crystal  symmetry  method  result
NiIr3B3  R-3  r2SCAN meta-GGA  principal component of the electric field gradient at the nickel site -0.94 ×10²¹ V/m²; EFG asymmetry (Ni) 0.00; unsigned quadrupole coupling constant (QCC) of Ni 3.69 MHz; Ni NQR frequency ν_NQR (highest line) 1.84 MHz; principal component of the electric field gradient at the boron site 0.69 ×10²¹ V/m²; EFG asymmetry (B) 0.42
BaZn2GaAl  I-4m2  r2SCAN meta-GGA  principal component of the electric field gradient at the barium site 3.09 ×10²¹ V/m²; EFG asymmetry (Ba) 0.00; unsigned quadrupole coupling constant (QCC) of Ba 17.6 MHz; Ba NQR frequency ν_NQR (highest line) 8.82 MHz; principal component of the electric field gradient at the zinc site 0.58 ×10²¹ V/m²; EFG asymmetry (Zn) 0.59